Simulation summary

With HSE06 on r2SCAN+rVV10 geometries, we obtain for zinc and titanium co-doped AlN, hexagonal BN-like polymorph with planarity enforced, 16.7% and 16.7% of cation sites respectively (ε$_{xx}$ = ε$_{yy}$ = 0% referred to the wurtzite phase's (0001) plane, one SQS realization, Al$_{32}$Zn$_8$Ti$_8$N$_{48}$) (remark: not checked against measurements) an energy above the wurtzite film of 331.5 meV per formula unit.